Simulation summary

crystal; space group; case; functional; remark; result
the gas-phase dissociative electron attachment e⁻ + BMe2(OtBu) → BMe(OtBu) + CH3⁻; -; -; ωB97M-V//ωB97X-D3(BJ); not checked against measurements; thermochemical threshold at 0 K 4.27 eV
the gas-phase dissociative electron attachment e⁻ + Mo(PhEt)(CO)2 → Mo(CO)2⁻ + PhEt; -; PhEt: ethylbenzene; B2GP-PLYP-D3(BJ)//ωB97X-D3(BJ); not checked against measurements; thermochemical threshold at 0 K 2.08 eV
α-gallium sesquioxide; R-3c; Sb_Ga defect; HSE06; -; "shortest Sb–O bond length, q = +2 1.94 Å; Δr(Sb) from the lattice site, q = +2 0.08 Å; shortest Sb–O bond length, q = 0 2.15 Å; Δr(Sb) from the lattice site, q = 0 0.19 Å"
the reaction Al(CH3)Br* → AlBr* + CH3* on Mo(321); -; -; r²SCAN+rVV10//rev-vdW-DF2; "the same calculation in rev-vdW-DF2 missed its lab check; further bonds break past the saddle"; activation barrier relative to the adsorbed reactant 0.10 eV
vacancy-compensated Ga-doped Pca2₁ Hf₀.₅Zr₀.₅O₂, Ga on 6.25% of cation sites and vacancies on 1.56% of O sites; -; (111) film biaxially strained by +2%, one Hf₁₅Zr₁₅Ga₂O₆₃ SQS, P reversal in 32 f.u., lowest path found, path unconstrained; HSE06 on r²SCAN+rVV10 geometries; -; theoretical band gap (at the transition state) 5.20 eV
amorphous oxide of In and Zn in the atomic ratio 2:1; -; "O atom (bonded to 3 In and 1 Zn; 3.24 Å from the defect) at an O vacancy (charge 0; the missing O was bonded to 3 In; nearest metals In at 1.6 Å, In at 2.0 Å, In at 2.3 Å, In at 3.6 Å and In at 3.6 Å)"; r2SCAN; "not checked against measurements; a learned potential made the glass; it may ionize in a larger cell; with the core hole its sign may differ"; "initial-state ΔBE(O 1s) vs. the O mean in the defect-free film -0.01 eV; initial-state contribution to the O 1s binding energy shift, referenced to the same atom with no defect present -0.08 eV"
gaseous W(CO)2(N2); -; name: dicarbonyl(dinitrogen)tungsten; B2GP-PLYP-D3(BJ)//ωB97X-D3(BJ); -; ΔE(singlet → triplet) excluding zero-point energy 0.57 eV
H2O adsorbed on fluorinated rutile TiO2(110), with 5.2 terminal F and 5.2 bridging F per nm²; -; coverage 0.87 per nm², intact; r²SCAN+rVV10; the surface is metastable, as it has a lower form; "shortest bond length between an O atom of the adsorbate and an Ti atom of the surface 2.19 Å; smallest H-acceptor separation among adsorbate-donated O-H···F hydrogen bonds 1.83 Å; largest change in O-H bond length on adsorption 0.015 Å"
a-In–Ga–Zn–O with cation ratio In:Ga:Zn = 2:1:2; -; "Zn atom (bonded to 4 O; 3.68 Å from the defect) at an O vacancy (charge 0; the missing O was bonded to 1 In, 1 Ga and 2 Zn; nearest metals Zn at 1.5 Å, Ga at 1.7 Å, In at 1.9 Å, Zn at 2.6 Å and Zn at 3.6 Å)"; LAK on r²SCAN geometries; "such values missed their lab check; a learned potential made the glass; the sign means little, as η is near 1"; ⁶⁷Zn quadrupolar coupling constant C_Q 29.1 MHz
near-interface Ge dangling bond with three Ge back-bonds at GeO₂/Ge(001); -; 1.5 Å into the Ge from interface 2, total charge 0, reaction: Ge-H → bare Ge + H in a nearby bond; HISS; "one path at one site in one model; may include a change elsewhere in the stack; more than one step, with one saddle converged; the products have a lower arrangement; not checked against measurements"; back-reaction barrier, E_b,rev 0.57 eV
dissociative electron attachment to gas-phase GeClI yielding GeI⁻ + Cl; -; -; PBE0-D3(BJ)//ωB97X-D3(BJ); not checked against measurements; thermochemical threshold at 0 K 2.42 eV
an O vacancy in amorphous In-Ga-Zn oxide (In:Ga:Zn = 2:1:1); -; mean over samples; HSE06; "a learned potential made the glass; not checked against measurements; the RPA puts such levels lower in energy"; energy separation E_C − E_T for the +2/0 transition between the lowest-energy sites of the two charge states -0.27 eV